PBE+D3(BJ) gives the (0001) surface of corundum-type In2O3 [R-3c] (7.4 Å film) a calculated E$_g$ of 1.6 eV. Experiment gives bulk In2O3 (corundum (α), R-3c) an optical gap of 3.7 eV.
PBE gives C15 NbCr2 [Fd-3m] (remark: doubtful) an average DOS within approximately ±0.4 eV of the Fermi level of 1.036 states/eV per atom.
PBE predicts that a (010) slab of WRe intermetallic (around 9 Å thick, {110} surface in the parent cubic setting, substitutional Mn on the outermost Re sites) has an average nearest-neighbor distance of 2.636 Å, a thickness excluding van der Waals radii of 6.530 Å and a nearest-neighbour distance from a substitution site to the rest of the slab of 2.698 Å.
HSE06 predicts that a neutral S vacancy in Cd3SSeTe [P3m1] (24-atom cell) has a calculated width of the largest electronic gap close to E$_F$ of 1.042 eV and a calculated occupied-unoccupied gap of 1.042 eV.
PBEsol predicts that Ti$_3$CuAl$_2$ intermetallic [P2/m] (remark: doubtful: it includes the strain energy of another functional's geometry) has a formation energy from the elements of -0.3 eV per atom.
PBEsol predicts that the (010) surface of Ta2NbN3 [Amm2] (7.3 Å film) has an average DOS within approximately ±0.2 eV of the Fermi level of 0.541 states/eV per atom.
PBE predicts that indium(001) [Im$\bar{3}$m] (film thickness 9.5 Å) has an average nearest-neighbor distance of 3.238 Å, a vertical distance between the film's topmost and bottommost nuclei of 7.192 Å and a separation of the closest pair of atoms of 3.222 Å.
LDA predicts that ordered Ge$_{0.25}$Si$_{0.75}$ [P3m1] has a calculated width of the largest electronic gap close to E$_F$ of 0.258 eV and a calculated occupied-unoccupied gap of 0.258 eV.
PBEsol+D3(BJ) predicts that a (010) slab of calcium fluoride (around 7 Å in thickness) has an E$_{vac}$ − E$_{CBM}$ of 1.2 eV.
SevenNet-0 (machine-learned potential) predicts that lead zirconium tin oxide (Pb$_2$ZrSnO$_6$) [P4mm] has a formation energy from the elements of -1.9 eV per atom.
AM05 gives niobium molybdenum carbide (NbMoC$_2$) [P$\bar{3}$m1] an average DOS within approximately ±0.4 eV of the Fermi level of 0.621 states/eV per atom.
PBE+D3(BJ) predicts that a nanosheet of Bi$_4$AsTe$_4$Cl [C2/m] (thickness of 2 layers) has an energy of cleavage of 0.5 J m⁻².